{"compound": "wurtzite GaN containing 4.17 at.% gadolinium relative to total cations", "system": "stress-free, one quasi-random Ga46Gd2N48 cell", "method": "HSE06 hybrid DFT", "remark": "not checked against measurements", "longitudinal bulk acoustic wave velocity along the c axis, open circuit [km s⁻¹]": 7.75}
{"compound": "wurtzite-structure AlN containing 12.5 at.% magnesium and 12.5 at.% titanium relative to total cations", "system": "stress-free, one quasi-random Al36Mg6Ti6N48 cell", "method": "DFT-LDA", "longitudinal bulk acoustic wave velocity along the c axis, open circuit [km s⁻¹]": 9.44}
{"compound": "wurtzite AlN containing 33.3 at.% gadolinium relative to total cations", "system": "(0001) film at -3% biaxial strain, one quasi-random Al32Gd16N48 cell", "method": "r2SCAN meta-GGA", "remark": "not checked against measurements", "longitudinal bulk acoustic wave velocity along the c axis, open circuit [km s⁻¹]": 7.20}
{"compound": "wurtzite GaN containing 25 at.% erbium relative to total cations", "system": "stress-free, one quasi-random Ga36Er12N48 cell", "method": "r2SCAN+rVV10", "remark": "not checked against measurements", "longitudinal bulk acoustic wave velocity along the c axis, open circuit [km s⁻¹]": 6.23}
{"compound": "wurtzite GaN containing 33.3 at.% gadolinium relative to total cations", "system": "(0001) film at +3% biaxial strain, one quasi-random Ga32Gd16N48 cell", "method": "r2SCAN+rVV10", "remark": "not checked against measurements", "longitudinal bulk acoustic wave velocity along the c axis, open circuit [km s⁻¹]": 5.87}
{"compound": "wurtzite-structure AlN containing 12.5 at.% beryllium and 12.5 at.% zirconium relative to total cations", "system": "stress-free, one quasi-random Al36Be6Zr6N48 cell", "method": "DFT (PBEsol)", "remark": "linear only in small strains", "longitudinal bulk acoustic wave velocity along the c axis, open circuit [km s⁻¹]": 9.14}
{"compound": "wurtzite-structure AlN containing 12.5 at.% magnesium and 4.17 at.% tungsten relative to total cations", "system": "stress-free, one quasi-random Al40Mg6W2N48 cell", "method": "DFT-LDA", "longitudinal bulk acoustic wave velocity along the c axis, open circuit [km s⁻¹]": 9.28}
{"compound": "wurtzite AlN with B on 25% of the cation sites", "system": "stress-free, one quasi-random Al36B12N48 cell", "method": "HSE06 hybrid DFT", "longitudinal bulk acoustic wave velocity along the c axis, open circuit [km s⁻¹]": 11.25}
{"compound": "wurtzite AlN containing 8.33 at.% yttrium relative to total cations", "system": "(0001) film at -3% biaxial strain, one quasi-random Al44Y4N48 cell", "method": "r2SCAN+rVV10", "remark": "not checked against measurements", "longitudinal bulk acoustic wave velocity along the c axis, open circuit [km s⁻¹]": 10.64}
{"compound": "wurtzite GaN containing 25 at.% dysprosium relative to total cations", "system": "stress-free, one quasi-random Ga36Dy12N48 cell", "method": "HSE06 hybrid DFT", "remark": "not checked against measurements", "longitudinal bulk acoustic wave velocity along the c axis, open circuit [km s⁻¹]": 6.28}
{"compound": "wurtzite AlN with Zn on 8.33% of the cation sites and Zr on 8.33% of the cation sites", "system": "(0001) film at -1% biaxial strain, one quasi-random Al40Zn4Zr4N48 cell", "method": "DFT-LDA", "remark": "not checked against measurements", "longitudinal bulk acoustic wave velocity along the c axis, open circuit [km s⁻¹]": 9.67}
{"compound": "wurtzite AlN with Mg on 12.5% of the cation sites and Zr on 12.5% of the cation sites, with the dopants filling adjacent basal planes in turn", "system": "stress-free, Al36Mg6Zr6N48 cell", "method": "DFT-LDA", "longitudinal bulk acoustic wave velocity along the c axis, open circuit [km s⁻¹]": 9.45}
{"compound": "wurtzite Al0.67Sc0.33N with La on 8.33% of the cation sites", "system": "(0001) film at +1% biaxial strain, one quasi-random Al28Sc16La4N48 cell", "method": "r2SCAN meta-GGA", "remark": "not checked against measurements", "longitudinal bulk acoustic wave velocity along the c axis, open circuit [km s⁻¹]": 8.06}
{"compound": "wurtzite-structure GaN containing 12.5 at.% magnesium and 12.5 at.% silicon relative to total cations", "system": "stress-free, one quasi-random Ga36Mg6Si6N48 cell", "method": "r2SCAN+rVV10", "remark": "not checked against measurements", "longitudinal bulk acoustic wave velocity along the c axis, open circuit [km s⁻¹]": 8.36}
{"compound": "wurtzite Al0.67Sc0.33N containing 8.33 at.% boron relative to total cations", "system": "(0001) film at -2% biaxial strain, one quasi-random Al28Sc16B4N48 cell", "method": "r2SCAN meta-GGA", "remark": "not checked against measurements", "longitudinal bulk acoustic wave velocity along the c axis, open circuit [km s⁻¹]": 8.64}
{"compound": "wurtzite AlN containing 8.33 at.% lanthanum relative to total cations", "system": "(0001) film at -2% biaxial strain, one quasi-random Al44La4N48 cell", "method": "DFT (PBEsol)", "remark": "not checked against measurements", "longitudinal bulk acoustic wave velocity along the c axis, open circuit [km s⁻¹]": 9.76}
{"compound": "wurtzite-structure GaN containing 12.5 at.% beryllium and 12.5 at.% titanium relative to total cations", "system": "stress-free, one quasi-random Ga36Be6Ti6N48 cell", "method": "r2SCAN+rVV10", "remark": "not checked against measurements", "longitudinal bulk acoustic wave velocity along the c axis, open circuit [km s⁻¹]": 7.85}
{"compound": "wurtzite-structure Al0.67Sc0.33N containing 2.08 at.% zinc and 2.08 at.% titanium relative to total cations", "system": "stress-free, one quasi-random Al30Sc16TiZnN48 cell", "method": "r2SCAN+rVV10", "longitudinal bulk acoustic wave velocity along the c axis, open circuit [km s⁻¹]": 8.63}
{"compound": "wurtzite ZnO containing 66.7 at.% magnesium relative to total cations", "system": "(0001) film at +2% biaxial strain, one quasi-random Mg32Zn16O48 cell", "method": "r2SCAN+rVV10", "remark": "not checked against measurements", "longitudinal bulk acoustic wave velocity along the c axis, open circuit [km s⁻¹]": 6.67}
{"compound": "wurtzite Al0.67Sc0.33N containing 8.33 at.% yttrium relative to total cations", "system": "stress-free, one quasi-random Al28Sc16Y4N48 cell", "method": "DFT (PBEsol)", "longitudinal bulk acoustic wave velocity along the c axis, open circuit [km s⁻¹]": 7.99}
{"compound": "wurtzite-structure AlN containing 4.17 at.% beryllium and 4.17 at.% zirconium relative to total cations", "system": "stress-free, one quasi-random Al44Be2Zr2N48 cell", "method": "r2SCAN+rVV10", "longitudinal bulk acoustic wave velocity along the c axis, open circuit [km s⁻¹]": 10.61}
{"compound": "w-Al0.75Sc0.25N with 12.5% Zr and 4.17% compensating vacancies on the cation sublattice", "system": "stress-free, one quasi-random Al28Sc12Zr6N48 cell", "method": "r2SCAN+rVV10", "longitudinal bulk acoustic wave velocity along the c axis, open circuit [km s⁻¹]": 8.28}
{"compound": "wurtzite GaN with Li on 2.08% of the cation sites and Zr on 4.17% of the cation sites", "system": "stress-free, one quasi-random Ga45Zr2LiN48 cell", "method": "r2SCAN+rVV10", "remark": "not checked against measurements", "longitudinal bulk acoustic wave velocity along the c axis, open circuit [km s⁻¹]": 7.84}
{"compound": "wurtzite-structure GaN containing 16.7 at.% calcium and 16.7 at.% hafnium relative to total cations", "system": "(0001) film at +2% biaxial strain, one quasi-random Ga32Ca8Hf8N48 cell", "method": "DFT-LDA", "remark": "not checked against measurements", "longitudinal bulk acoustic wave velocity along the c axis, open circuit [km s⁻¹]": 5.88}